r²SCAN predicts that molybdenum disilicide (space group I4/mmm, tetragonal) (C11b phase, under uniaxial tensile stress along [110]) (remark: past the first instability in r2SCAN) has a shortest interatomic distance d(Mo–Si) at the highest stress for pairs that were neighbours before straining of 2.56 Å, a longest Mo-Si distance at maximum stress among pairs that are neighbours in the undeformed lattice of 3.05 Å, a minimum Si–Si distance at maximum stress among atoms that are neighbors in the unstrained crystal of 2.54 Å and a maximum Si-Si distance at maximum stress among pairs that are neighbors at zero strain of 3.07 Å.
r²SCAN predicts that Mo substituting for Ti at the (011) twin boundary in C54 TiSi2 (0.88 solute atoms per nm², with a the shortest axis and c the longest) (remark: the solute's site lies off the boundary plane) has a d_min(Mo-Si) of 2.49 Å, a molybdenum solute charge by Bader partitioning of 0.21 e and a dilation normal to the GB plane relative to the clean GB of -0.01 Å.